Simulation summary

[an optimally tuned hybrid (PBE-based)] Ga2 Ge1 Te1 (I4̄2d): tuned share of exact exchange at short range = 23.7 %, spread of the Wannier function that it's tuned on = 4.47 Å²
[r²SCAN] Ag1 As1 F6 O2 S1 (P2₁/c): volume = 14.4 Å³ per atom
[r2SCAN+rVV10] (NH₄)₂C₄O₆N₈·2H₂O (P1̄): shear modulus = 10 GPa, Young's modulus = 26 GPa
[a hydrogen-like model (on r2SCAN's band mass)] Al1 In1 O4 Zn1 (Cmcm), titanium substituting for aluminum (Ti(Al)) (remark: a hydrogen-like estimate): defect's donor level by HSE06, below the conduction-band bottom = 0.03 eV, defect's deepest level by HSE06, from the nearer band edge = 0.03 eV
[r²SCAN] Co15 Fe2 Y2 (R3̄m): bulk modulus = 158 GPa
[r²SCAN] Ca2 In3 Pd1 (Cm): shear modulus = 24 GPa, Young's modulus = 64 GPa
[r2SCAN+rVV10] Ni1 Sc1 Zn1 (Pnma), (112) surface, no spin: surface energy = 1.77 J/m²
[r²SCAN] Ca3In2O6 (Pmc21), neutral O vacancy, O-rich: formation energy = 4.48 eV
[r²SCAN] wurtzite-stannite Cu₂HgSiS₄: volume = 19.2 Å³ per atom
[r²SCAN] Cs1 N2 W1 (Fd3̄m), (110) surface: work function = 1.54 eV
[r²SCAN] ZrMnPt6 (P4/mmm) (remark: the magnetic order is undecided): largest atomic moment = 4.20 μB, magnetisation = 0.46 T, size of the spin polarisation at Fermi level = 2 %, lead of parallel spins over the best other order = 5 meV per magnetic atom
[r²SCAN] Ag2 Cd1 Ge1 S2 Te2 (C2): volume = 27.1 Å³ per atom
[r²SCAN] Nb1 Ni1 Os1 (P6₃/mmc): energy of the cheapest swap of two unlike atoms = 1.60 eV
[r²SCAN] Tl₂Ru₂O₇ pyrochlore (remark: the magnetic order is undecided): net magnetic moment = 0.00 μB per atom
[r2SCAN+rVV10] Ge1 Te2 (P3̄m1): volume = 27.1 Å³ per atom
[HSE] Ca5 O6 V1 (C2/m): calculated least direct gap = 3.19 eV